First-principles data

Mg2PbS3 [P-3m1]
functional: PET-OMat-S (machine-learned potential)
C44: 44.06 GPa
Hill-averaged Poisson ratio: 0.244
longitudinal sound velocity vl (polycrystalline): 5.030 km/s
shear sound speed (polycrystalline): 2.925 km/s
Debye temperature from elastic constants: 351.4 K

hexagonal rubidium dibromoiodide [P63/mmc]
functional: rev-vdW-DF2
C44: -0.84 GPa

ZnZr2Ti [P4/mmm]
functional: PET-MAD-S 1.6 (machine-learned potential)
C44: 64.73 GPa
Hill-averaged Poisson ratio: 0.376
longitudinal sound velocity vl (polycrystalline): 4.497 km/s
shear sound speed (polycrystalline): 2.004 km/s
Debye temperature from elastic constants: 249.9 K

hexagonal AsGeNa [P63mc]
functional: PET-OMat-S (machine-learned potential)
C44: 12.42 GPa
Hill-averaged Poisson ratio: 0.252
longitudinal sound velocity vl (polycrystalline): 3.892 km/s
shear sound speed (polycrystalline): 2.240 km/s
Debye temperature from elastic constants: 255.5 K

rhombohedral C4NbTi3 [R-3m]
functional: GFN1-xTB (tight binding)
C44: 159.0 GPa
Hill-averaged Poisson ratio: 0.266
longitudinal sound velocity vl (polycrystalline): 8.544 km/s
shear sound speed (polycrystalline): 4.824 km/s
Debye temperature from elastic constants: 757.7 K

tetragonal CuNb3Ru4 [I4/mmm]
functional: SevenNet-0 (machine-learned potential)
C44: 29.59 GPa
Hill-averaged Poisson ratio: 0.432
longitudinal sound velocity vl (polycrystalline): 4.965 km/s
shear sound speed (polycrystalline): 1.722 km/s
Debye temperature from elastic constants: 234.2 K

cubic AsMgPt [F-43m]
functional: HSE03+SOC
C44: 29.84 GPa
Hill-averaged Poisson ratio: 0.388
longitudinal sound velocity vl (polycrystalline): 4.067 km/s
shear sound speed (polycrystalline): 1.740 km/s
Debye temperature from elastic constants: 221.4 K

tetragonal AuCaN [P42/mmc]
functional: PBEsol
C44: 28.14 GPa
Hill-averaged Poisson ratio: 0.306
longitudinal sound velocity vl (polycrystalline): 4.391 km/s
shear sound speed (polycrystalline): 2.320 km/s
Debye temperature from elastic constants: 299.8 K

Mo2TiC3 [I4/mmm]
functional: PET-OMAD-S (machine-learned potential)
C44: 116.0 GPa
Hill-averaged Poisson ratio: 0.281
longitudinal sound velocity vl (polycrystalline): 8.083 km/s
shear sound speed (polycrystalline): 4.463 km/s
Debye temperature from elastic constants: 686.2 K

tetragonal Al4Mo [I4/m]
functional: SevenNet-0 (machine-learned potential)
remark: doubtful: it relaxed to a cell whose proportions differ from the given one's by over 8%
C44: 10.30 GPa
Hill-averaged Poisson ratio: 0.441
longitudinal sound velocity vl (polycrystalline): 5.486 km/s
shear sound speed (polycrystalline): 1.782 km/s
Debye temperature from elastic constants: 243.0 K

tetragonal AlVZn2 [P4/mmm]
functional: PET-OMAD-S (machine-learned potential)
C44: 91.20 GPa
Hill-averaged Poisson ratio: 0.247
longitudinal sound velocity vl (polycrystalline): 6.074 km/s
shear sound speed (polycrystalline): 3.521 km/s
Debye temperature from elastic constants: 487.6 K

tetragonal Co3FeGa4 [P4/mmm]
functional: PBEsol
C44: 125.6 GPa
largest single-site spin moment (m_max): 0.233 μB
Hill-averaged Poisson ratio: 0.295
longitudinal sound velocity vl (polycrystalline): 5.958 km/s
shear sound speed (polycrystalline): 3.214 km/s
Debye temperature from elastic constants: 473.6 K

tetragonal AlTi2Zn [P4/mmm]
functional: SevenNet-0 (machine-learned potential)
C44: 38.40 GPa
Hill-averaged Poisson ratio: 0.403
longitudinal sound velocity vl (polycrystalline): 5.731 km/s
shear sound speed (polycrystalline): 2.306 km/s
Debye temperature from elastic constants: 311.0 K

Bi2O2Te [I4/mmm]
functional: PET-OMAD-S (machine-learned potential)
C44: 27.22 GPa
Hill-averaged Poisson ratio: 0.302
longitudinal sound velocity vl (polycrystalline): 3.610 km/s
shear sound speed (polycrystalline): 1.924 km/s
Debye temperature from elastic constants: 236.4 K

hexagonal GeNb2 [P-62m]
functional: PET-OMAD-S (machine-learned potential)
C44: 79.66 GPa
Hill-averaged Poisson ratio: 0.333
longitudinal sound velocity vl (polycrystalline): 5.528 km/s
shear sound speed (polycrystalline): 2.765 km/s
Debye temperature from elastic constants: 360.7 K

rhombohedral CaN2Zr [R-3m]
functional: PET-OMAD-S (machine-learned potential)
C44: 115.8 GPa
Hill-averaged Poisson ratio: 0.191
longitudinal sound velocity vl (polycrystalline): 8.094 km/s
shear sound speed (polycrystalline): 5.004 km/s
Debye temperature from elastic constants: 699.1 K

tetragonal IrRhTaZn [I-4m2]
functional: SevenNet-l3i5 (machine-learned potential)
C44: 87.94 GPa
Hill-averaged Poisson ratio: 0.374
longitudinal sound velocity vl (polycrystalline): 4.589 km/s
shear sound speed (polycrystalline): 2.058 km/s
Debye temperature from elastic constants: 279.5 K

Zr2CO [R-3m]
functional: SevenNet-0 (machine-learned potential)
C44: 82.58 GPa
Hill-averaged Poisson ratio: 0.319
longitudinal sound velocity vl (polycrystalline): 6.668 km/s
shear sound speed (polycrystalline): 3.442 km/s
Debye temperature from elastic constants: 491.1 K

hexagonal Au4LuSn [P6/mmm]
functional: PET-OMat-S (machine-learned potential)
C44: 8.24 GPa
Hill-averaged Poisson ratio: 0.444
longitudinal sound velocity vl (polycrystalline): 2.655 km/s
shear sound speed (polycrystalline): 0.844 km/s
Debye temperature from elastic constants: 104.2 K

IrPtCuGa [F-43m]
functional: PBEsol
C44: 116.4 GPa
Drude plasma energy ħω_p averaged over directions: 5.616 eV
ρ × λ (directional average): 11.91 10⁻¹⁶ Ω m²
Hill-averaged Poisson ratio: 0.366
longitudinal sound velocity vl (polycrystalline): 4.550 km/s
shear sound speed (polycrystalline): 2.091 km/s

tetragonal ordered PbGe0.5Sn0.5 [P-4m2]
functional: PET-OMAD-S (machine-learned potential)
C44: 18.83 GPa
Hill-averaged Poisson ratio: 0.333
longitudinal sound velocity vl (polycrystalline): 2.803 km/s
shear sound speed (polycrystalline): 1.402 km/s
Debye temperature from elastic constants: 143.4 K

trigonal Be2KLiP2 [P-3m1]
functional: PET-OMAD-S+D3(BJ) (machine-learned potential)
C44: 33.73 GPa
Hill-averaged Poisson ratio: 0.170
longitudinal sound velocity vl (polycrystalline): 7.338 km/s
shear sound speed (polycrystalline): 4.629 km/s
Debye temperature from elastic constants: 605.5 K

CdAgPO4 [I-4]
functional: MACE-MPA-0 (machine-learned potential)
C44: 12.86 GPa
Hill-averaged Poisson ratio: 0.409
longitudinal sound velocity vl (polycrystalline): 3.827 km/s
shear sound speed (polycrystalline): 1.499 km/s
Debye temperature from elastic constants: 197.9 K

L12 AuNi3
functional: HISS
C44: 155.7 GPa
largest single-site spin moment (m_max): 0.894 μB
Hill-averaged Poisson ratio: 0.138
longitudinal sound velocity vl (polycrystalline): 5.397 km/s
shear sound speed (polycrystalline): 3.499 km/s
Debye temperature from elastic constants: 491.4 K